DFT results

With r2SCAN, we obtain for a Ga atom (bonded to 4 O; 2.66 Å from the defect) at an O vacancy holding two H (charge +2; as one H on metal and a hydroxyl; the missing O was bonded to 1 In and 2 Ga; nearest metals Ga at 1.8 Å, Ga at 1.9 Å, In at 2.3 Å, Ga at 3.1 Å and Ga at 3.3 Å) in In-Ga-O in the amorphous phase (In:Ga at. ratio 1:5) (remark: not checked against measurements; a learned potential made the glass; without the cell's charged background, about 0.2 eV higher per unit of positive charge; with the core hole its sign may differ) a Ga 1s XPS binding energy shift (initial-state approximation) referenced to the mean of all Ga sites in the defect-free film of 0.32 eV and an initial-state Ga 1s core-level binding energy shift relative to the same atom in the defect-free structure of 0.09 eV. With r²SCAN+rVV10//rev-vdW-DF2, we obtain for the reaction Al(CH3)3* → Al(CH3)2* + CH3* on Al-terminated θ-CuAl2(001) precovered with 2.2 hfac per nm² (1.83 nm² cell, hfac: hexafluoroacetylacetonate) (remark: this method puts whole depositions too far uphill; the layer rearranges into a lower form than its reference; the surface itself rearranges; the layer has a lower arrangement that the search missed; the search may have missed a lower arrangement of the layer) a ΔEr (each adsorbed species calculated separately) of -0.65 eV.